Computed values

MnNbO4 [Cmmm], Ru substituting for Nb, 1 in 6 / GGA-PBEsol / unit cell dimension a 6.435 Å / lattice constant b 6.653 Å / cell parameter along the c axis 2.917 Å / doped-site bond distance d_avg, averaged over the 6 nearest neighbours 2.029 Å / change in cell volume per atom -5.229 %